[DFT-HSE06] Zn on Si's site near the interface of amorphous SiO2 on amorphous InGaZnO4 (model 2), 0.9 Å into the amorphous SiO2 from interface 2, at a site bonded to 4 O (remark: one site in one model; shallow levels aren't counted; includes a wider rearrangement of the stack): stable charge with the Fermi level at the VBM of amorphous InGaZnO4 = -1 e, stable charge with the Fermi level at the CBM of amorphous InGaZnO4 = -2 e